## ZnIn2MnO6 (space group R3), Si substituting for In (site 1 of 2), 1 in 8
r²SCAN results
unit cell dimension a: 5.231 angstrom
lattice constant c: 13.76 angstrom
average distance from the impurity site to the 6 nearest atoms: 1.856 angstrom
relative variation of the volume per atom: -1.862 %

## CrPd2Au6 (space group C2/m), (010) slab, 4.0 Å film
HSE results
remark: not the ground state
density of states N(E) averaged over approximately E_F ± 0.2 eV: 0.295 states/eV per atom
spin polarisation near the Fermi level: 6.74 %
largest local magnetic moment (spin contribution): 4.068 μB